Q: What does PBEsol give for the (111) surface plane of antifluorite Mg2Ge (film thickness 11.0 Å)?
A: The electron affinity (EA) is 2.87 eV.

Q: What does PBE give for the (010) surface plane of SiGe [Ama2, orthorhombic] (H-terminated 16.6 Å slab)?
A: The electron affinity (EA) is 3.80 eV.

Q: What does PBEsol give for the (100) surface plane of Ta2O5 [Cmmm, orthorhombic] (film thickness 9.7 Å)?
A: The electron affinity (EA) is 3.99 eV.
Experimentally, Ta2O5 (phase not stated) has an electron affinity of 3.3 eV.

Q: What does HSE06@PBE give for neutral V(Se) (3-fold site) in a sheet of Sb4SSe2Te3 (20-atom supercell) (remark: doubtful)?
A: The electron affinity (EA) is 3.91 eV.